{"formula": "Si dangling bond (backed by three O) with added OH near the interface of SiO2 on Si0.75Ge0.25(110) strained to Si", "case": "a-SiO2 side of interface 2, d = 4.3 Å", "xc": "hybrid DFT (HSE06)", "remark": "one site in one model; shallow levels aren't counted; a lower structure may be missing", "stable charge across the gap of Si0.75Ge0.25 [e]": 0.00}
{"formula": "Si dangling bond (backed by two Ge and one O) with added F near the interface of HfO2/SiO2 on Si0.75Ge0.25(001) strained to Si", "case": "0.4 Å into Si0.75Ge0.25 from interface 4, bottom Si0.75Ge0.25 (001) face / SiO2", "xc": "HISS", "remark": "one site in one model; shallow levels aren't counted; a lower structure may be missing", "stable charge across the gap of Si0.75Ge0.25 [e]": 0.00}